Simulation summary

Formula & Space group & System & Method & Remark & Result \\
\hline
Bi1 I1 O12 Zn6 & R-3, #148 & - & DFT-HSE06 & - & theoretical bandgap 2.56 eV \\
Ni1 Sb4 Sn1 Zr10 & I422, #97 & - & DFT-r2SCAN & - & G-modulus 57 GPa; E 148 GPa \\
Hg2Ti3O8 & C2/c & - & DFT-r2SCAN & - & E_f -2.34 eV/atom \\
N6 Pb2 Sc7 & P63/mmc, #194 & - & r²SCAN+rVV10 & - & B_0 122 GPa \\
H1 Li2 O4 V1 & P21, #4 & scheme: MBD-FI, parts: layers & HSE06+TS (on r²SCAN+rVV10's structures) & unreliable with an alkali metal & HSE06+TS exfoliation energy 92.1 meV Å⁻² \\
Ni1 P2 S6 Zn1 & P21, #4 & - & r²SCAN+rVV10 & - & E_f -0.47 eV/atom \\
(2-1-12) N2 O1 Ti6 surface & P-31m, #162 & - & DFT-r2SCAN & - & γ_surf 2.33 J/m² \\
Pd9 Si2 Zn9 & P21/c, #14 & - & DFT-r2SCAN & - & E_f -0.50 eV/atom \\
O6 Os1 Sr2 & P42/mnm, #136 & - & DFT-HSE06 & - & theoretical bandgap 2.15 eV \\
Ta7BS2 & I4/mmm & - & r²SCAN+rVV10 & - & density 13.46 g/cm3; energy above the convex hull of competing phases 148 meV per atom; cohesive energy per atom 7.58 eV/atom; DOS at the Fermi level 0.50 per eV per atom \\
Cr4 N5 Zr1 & C2/m, #12 & - & DFT-r2SCAN & - & maximum local moment m_max 2.33 μ_B; net magnetization 0.00 T; magnitude of the spin polarization at the Fermi level 0.00 %; ferromagnetic stabilization energy relative to the lowest competing magnetic order -63 meV per magnetic atom \\
Mo3 O36 Ru1 Sc17 & P1, #1 & - & DFT-r2SCAN & - & density 4.46 g/cm3; cohesive energy per atom 6.74 eV/atom \\
Ga1 Pd6 Sb1 & P4/mmm, #123 & - & DFT-r2SCAN & - & theoretical bandgap 0.00 eV \\
K1 O8 P2 Sb1 & R-3, #148 & - & DFT-r2SCAN & - & G-modulus 29 GPa; E 66 GPa \\
ordered BeSe0.75S0.25 & P-43m, #215 & Li_Be & r²SCAN, against HSE06's band edges & - & acceptor ionisation energy (E_A − E_V) 0.69 eV; ionization energy of the deepest defect level, measured from the nearer band edge 0.69 eV \\
N3 Sc1 Zr2 & P-3m1, #164 & - & DFT-r2SCAN & - & G-modulus 169 GPa; E 412 GPa \\